{"compound": "dimerized Si(100)-(2×1) with one terminal Si-F bond per dimer atom", "system": "etch step Cl2(g) → Cl (on a further Si) + Cl (on a further Si), with the surface's Si-Si parted (the first reaction of Cl2 near the Si-Si back bond of (*Si)SiF3; once the site has reacted with 2 F2), A_cell = 1.18 nm²", "method": "transition-state theory on RPBE//r2SCAN+rVV10", "remark": "r2SCAN+rVV10 missed its lab check on barriers; a lower path may exist; another bond may react more easily", "log10 of the rate of passage through the TS in s⁻¹ per free site from the gas-phase reactant at 1 Torr and 25 °C": -12.8, "log10 of the rate of passage through the TS in s⁻¹ per free site from the gas-phase reactant at 1 Torr and 250 °C": -6.2, "log10 of the rate of passage through the TS in s⁻¹ per free site from the gas-phase reactant at 1 Torr and 600 °C": -2.6}
{"compound": "amorphous SiO2 with a surface OH density of 4.1 nm⁻²", "system": "etch step (*O)3SiF + ClF3(g) → (*O)2SiF2 + *OClF2 (ClF3 breaking the Si-O back bond), Si site with initial bond lengths Si-F 1.59 Å and Si-O 1.60, 1.61, 1.63 Å, breaking the 1.63 Å bond, 1.45 nm² cell", "method": "transition-state theory on RPBE//r2SCAN+rVV10", "remark": "r2SCAN+rVV10 missed its lab check on barriers; a lower path may exist; one patch of a glass that a learned potential made; one site of one small amorphous model; the reference surface relaxed to a lower form; the surface is metastable, as it has a lower form", "log10 of the rate of passage through the TS in s⁻¹ per free site from the gas-phase reactant at 1 Torr and 25 °C": -21.5, "log10 of the rate of passage through the TS in s⁻¹ per free site from the gas-phase reactant at 1 Torr and 250 °C": -12.0, "log10 of the rate of passage through the TS in s⁻¹ per free site from the gas-phase reactant at 1 Torr and 600 °C": -6.8}